With HSE12s, we obtain for a neutral Al vacancy defect (site 2 of 3) in Al₈NiZr₂ [P4/mmm] (33 atoms per supercell) a DOS within ~0.4 eV of E_F of 0.285 states/eV per atom. With AM05, we obtain for Mg5Zr3Ta [Imm2] a DOS within ~0.4 eV of E_F of 0.717 states/eV per atom.